DFT results

formula  symmetry  theory  remark  E_form [eV per atom]
V5Cr3  R32, No. 155  r²SCAN+rVV10  -  0.1
TiV2Mo  F-43m, No. 216  PET-OMat-S (machine-learned potential)  -  0.0
Mg2CdSnTe4  P2/m, No. 10  SevenNet-0 (machine-learned potential)  -  -0.6
Sr3MgN  Pm-3m, No. 221  SOGGA  -  -0.3
CaLaZn  I4mm, No. 107  WC  -  -0.1
Sr2TiGeO6  Fm-3m, No. 225  MACE-MPA-0 (machine-learned potential)  -  -2.9
RuPtCuAl3  I4/mmm, No. 139  HSE06 hybrid DFT  -  -0.8
Hf2TiVN  P4/mmm  DFT (PBEsol)  -  -0.7
CaAuP  P63/mmc, No. 194  DFT (PBEsol)  -  -0.9
BaSiF  R-3m, No. 166  vdW-DF3-opt2  -  -2.1
Ge3C5  P1, No. 1  MS-PBEl  doubtful: it includes the strain energy of another functional's geometry  0.8
BaBiSe3  Imma  BLYP  doubtful: it includes the strain energy of another functional's geometry  -0.8
ZnCdSn2O6  R3  r2SCAN meta-GGA  -  -1.7
InTaF6  Fm-3m, No. 225  SevenNet-l3i5 (machine-learned potential)  -  -3.0
TaMoPd10  C2/m, No. 12  PET-OMat-S (machine-learned potential)  -  -0.3
Mg2Zn3S2Se3  R3m, No. 160  BEEF-vdW  -  -1.0